Al₇Ag₂La₃ (R-3m)
functional: DFT (r2SCAN)
unit-cell edge length a: 5.706 Å
unit-cell parameter c: 27.01 Å

Al₂PAs (R-3m), antimony atom occupying an arsenic lattice site, 12.5% Sb doping
functional: DFT (r2SCAN)
unit-cell edge length a: 3.642 Å
unit-cell parameter c: 36.45 Å
doped-site bond distance d_avg, averaged over the 6 nearest neighbours: 2.788 Å
atomic volume change ΔΩ/Ω0: 1.962 %

ZnZrHfMg (P4mm), tungsten atom occupying a hafnium lattice site, substitution level 1/8
functional: DFT (r2SCAN)
unit-cell edge length a: 3.086 Å
unit-cell parameter c: 8.325 Å
doped-site bond distance d_avg, averaged over the 12 nearest neighbours: 3.079 Å
atomic volume change ΔΩ/Ω0: -1.812 %

Sn₃CuPd₁₂ (P4/mmm)
functional: DFT (r2SCAN)
unit-cell edge length a: 3.990 Å
unit-cell parameter c: 15.64 Å

gamma-TaNO, germanium atom occupying a tantalum lattice site (next to 3 N and 3 O), substitution level 1/12
functional: hybrid DFT (HSE06)
unit-cell edge length a: 12.88 Å
b-axis lattice constant: 3.851 Å
unit-cell parameter c: 6.715 Å
doped-site bond distance d_avg, averaged over the 6 nearest neighbours: 2.025 Å
atomic volume change ΔΩ/Ω0: -0.851 %

orthorhombic indium monosulfide (Pnnm), chromium atom occupying a sulfur lattice site, substitution level 1/16
functional: DFT-PBEsol
unit-cell edge length a: 4.224 Å
b-axis lattice constant: 10.76 Å
unit-cell parameter c: 3.956 Å
doped-site bond distance d_avg, averaged over the 3 nearest neighbours: 2.676 Å
atomic volume change ΔΩ/Ω0: -2.530 %

Heusler ScCu2Ga (Fm-3m), W substituting for Sc, 1 in 8
functional: DFT (r2SCAN)
unit-cell edge length a: 6.106 Å
doped-site bond distance d_avg, averaged over the 8 nearest neighbours: 2.568 Å
atomic volume change ΔΩ/Ω0: -1.195 %

Hf₃Sc₅N₈ (R-3m), sulfur atom occupying a nitrogen lattice site (next to 3 Hf and 3 Sc), substitution level 1/16
functional: DFT (r2SCAN)
unit-cell edge length a: 6.436 Å
unit-cell parameter c: 15.76 Å
doped-site bond distance d_avg, averaged over the 6 nearest neighbours: 2.407 Å
atomic volume change ΔΩ/Ω0: 3.091 %